DFT results

- orthorhombic Sn2Pt2VSc [Pmn21], (010) surface, top layer ScSn, then Pt: r2SCAN E_surf 1.51 J/m2
- rhombohedral TlBe2BO3F2 [R32], (01-12) surface, top layer F, then Be: r2SCAN E_surf 0.64 J/m2
- tetragonal Ni4ZrAs2 [P42/mnm], (100) surface, top layer As, then Ni: r2SCAN E_surf 1.92 J/m2
- La3Cu4P4O2 [I4/mmm], (101) surface, ending in P over Cu and La: r2SCAN E_surf 1.06 J/m2
- tetragonal RuAgO4 [I41/a], (001) surface, top layer 2 O, then AgRu, pattern: 1 of 2 that end so: r2SCAN E_surf 0.27 J/m2
- orthorhombic CuSi2P3 [Imm2], (010) surface, top layer SiP, then CuP: r2SCAN E_surf 1.08 J/m2
- monoclinic MoSnO2 [C2/m], (001) surface, top layer a half-occupied layer of Sn, then O: r2SCAN+rVV10 E_surf 0.49 J/m2
- orthorhombic BaZn2B2O6 [P212121], (011) surface, top layer Zn, then BO4: r2SCAN E_surf 1.11 J/m2
- orthorhombic yttrium vanadate [Cmcm], (112) surface, top layer O, then O: r2SCAN E_surf 0.71 J/m2
- Zr2Te [C2/m], (001) surface, ending in Zr over Te: r2SCAN+rVV10 E_surf 0.76 J/m2
- orthorhombic ScYS3 [Pnma], (121) surface, top layer S, then 2 S: r2SCAN E_surf 0.81 J/m2
- tetragonal AgBaTeF [P4/nmm], (101) surface, top layer Ba, then AgF: r2SCAN+rVV10 E_surf 0.63 J/m2
- hexagonal In3Pt2PdY3 [P-62m], (10-10) surface, top layer a half-occupied layer of YPdIn, then In: r2SCAN E_surf 1.35 J/m2
- hexagonal ZnKAs [P63/mmc], (11-24) surface, top layer ZnKAs, then ZnKAs: r2SCAN+rVV10 E_surf 0.59 J/m2
- monoclinic Au11Mn3 [C2/m], (20-1) surface, top layer a half-occupied layer of Au, then Au, Au, Au and Mn: r2SCAN E_surf 1.19 J/m2
- Cs3HgBr5 [Pnma], (010) surface, ending in Cs over Br: r2SCAN+rVV10 E_surf 0.26 J/m2